According to BEEF-vdW, BaNiSi(001) (Cmce) (11.3 Å film) has a work function Φ of 3.97 eV.

At the DFT-LDA level, a (100) film of Fe2Co3Ni2 (about 8 Å thick (on the ordered crystal's own axes)) shows a work function Φ of 4.57 eV.

At the MS-PBEl level, a (110)-oriented film of LaScAgGa (about 13 Å thick) shows a work function Φ of 3.02 eV.

In experiments on HoB12 (phase not stated), the work function is 4.43 eV (compact sample, effective value at 1900 K, thermionic emission). According to hybrid DFT (HSE06), the (001) surface of HoB12 (Fm-3m) (3.7 Å film) (remark: doubtful) has a work function Φ of 5.95 eV.

According to optB88-vdW, In2GaAl2As5(100) (C2) (4.6 Å film) has a work function Φ of 4.79 eV.

According to DFT (r2SCAN), Ti5ZnGa2(100) (I4/mmm) (4.0 Å film) has a work function Φ of 3.95 eV.

At the DFT (r2SCAN) level, the (100) surface of Ta8Pd (I4/mmm) (9.6 Å film) shows a work function Φ of 3.84 eV.

At the DFT (PBEsol) level, Ta5Ru(100) (C2/m) (9.7 Å film) shows a work function Φ of 4.12 eV.

According to DFT (PBEsol), ordered Ta0.375Nb0.625(110) (P4/mmm) (4.6 Å film) has a work function Φ of 4.54 eV.

At the SG4 level, Pb2SnSSe2(11-20) (P-3m1) (6.3 Å film) shows a work function Φ of 3.86 eV.

At the DFT (r2SCAN) level, Ti4RuPd(101) (P4/mmm) (5.8 Å film) shows a work function Φ of 3.37 eV.

At the r2SCAN+D4 level, SrIn8(100) (I4/mmm) (14.7 Å film) shows a work function Φ of 3.89 eV.